At the r2SCAN level, the (100) surface of Cd2Ta2O7 (Fd-3m) (remark: may be polar) shows a surface energy of 1.54 J/m2.
According to HSE06+D3, tetragonal Cd₁₀TiGe₄S₂₀ (I-4) has a calculated band gap of 3.20 eV.